Calculated properties

crystal  system  functional  remark  smallest-magnitude principal value of the ¹¹⁹Sn hyperfine tensor [MHz]  intermediate-magnitude principal value of the ¹¹⁹Sn hyperfine tensor [MHz]  tin-119 hyperfine tensor eigenvalue with the largest absolute value [MHz]
rutile stannic oxide  yttrium-on-tin substitution (Y(Sn)), charge +1, spin 1, about C2v symmetry, nucleus: Sn with 6 O at 2.04 to 2.09 Å, 3.66 Å from the atom with the most spin, mean of 4 alike  HSE06 hybrid DFT  the isotropic part lacks core polarization  8.26  9.83  10.2